In2Ga3Bi (C2/m) was studied in r2SCAN, where its width of the hyperbolic frequency range equals 0.00 eV and its average imaginary part of the interband relative permittivity (800–2500 nm) equals 70. Within r2SCAN, Sr3Zn8Ga3 (C2/m) is found to have a strontium 4d density of states at the Fermi energy per eV per strontium atom of 0.56, a zinc 3d density of states at the Fermi energy per eV per zinc atom of 0.008, a gallium 4s density of states at the Fermi energy per eV per gallium atom of 0.040 and a gallium 4p density of states at the Fermi energy per eV per gallium atom of 0.47.